Calculated properties

sphalerite-structure BeO:Mg (8.33 at.% of cations), zero external stress, random alloy modelled by one Be44Mg4O48 SQS; r²SCAN+rVV10 (remark: not checked against measurements); lattice constant a 3.856 Å